formula, theory, remark, "ΔH^‡ at 298 K for one step, referenced to isolated reactants [kJ/mol]"
gas-phase reaction SiBr4 + H2O → SiBr3(OH) + HBr, CCSD(T)//PBE0-D3(BJ), not checked against measurements; the barrier from the reactants' complex may be much higher, 85.8